Calculated properties

At the rev-vdW-DF2//r2SCAN+rVV10 level, the reaction GaCl(g) → GaCl* (adsorption of a growth species) on clean AlSb(110) (1.61 nm² cell) (remark: not checked against measurements) shows an energy of the adsorbed system relative to the separated surface and adsorbate of -1.46 eV.
According to RPBE-D3(0) on r2SCAN+rVV10 geometries, one H2 molecule on free-standing monolayer 1H-MoS2 with two neighbouring S vacancies in the upper face (remark: r2SCAN+rVV10 missed its lab check on the few such cases measured; the molecule can also react with the sheet) has an E_ads in the upper-side physisorption well (negative = bound) of -0.080 eV.
According to BEEF-vdW on rescaled rev-vdW-DF2 geometries, the Si adatom on Nb(110) (1.6 Si atoms/nm², most stable site) (remark: the same calculation in rev-vdW-DF2 missed its lab check on pure metals) has an adsorption energy of Si referenced to solid Si, negative if exothermic of -0.41 eV.
At the rev-vdW-DF2//r2SCAN+rVV10 level, the reaction InCH3(g) → InCH3* (adsorption of a growth species) on H-covered InN(0001) (H on three top atoms in four, 1.30 nm² cell) (remark: not checked against measurements) shows an energy of the adsorbed system relative to the separated surface and adsorbate of -1.98 eV.
According to RPBE-D3(0) on r2SCAN+rVV10 geometries, O₂/porous graphene (one molecule, free-standing sheet, one C6 ring removed, 6 rim atoms with one H each) (remark: r2SCAN+rVV10 missed its lab check on the few such cases measured; the gas may also react with the sheet) has a physisorption binding energy E_b (negative for a bound state) of -0.134 eV.
According to HSE06-D3(BJ) on r2SCAN+rVV10 geometries, one H₂ molecule on free-standing monolayer h-BN with a 13-atom hole of the three rings about one B, singly H-terminated at all 9 rim atoms (remark: r2SCAN+rVV10 missed its lab check on the few such cases measured) has a physisorption binding energy E_b (negative for a bound state) of -0.096 eV.
At the rev-vdW-DF2 level, atomic Cl on the Si-terminated hexagonal MoSi2(10-11) surface (1.4 Cl atoms/nm², most stable site) (remark: this method missed its lab check on pure metals) shows an E_ads of Cl vs. HCl(g) − ½ H₂(g), negative if exothermic of -1.31 eV.
According to RPBE on rescaled rev-vdW-DF2 geometries, atomic P on the Rh(111) surface (1.8 P atoms/nm², most stable site) (remark: the same calculation in rev-vdW-DF2 missed its lab check on pure metals) has an adsorption energy for PH₃(g) + * → P* + 3/2 H₂(g) (negative if exothermic) of -1.82 eV.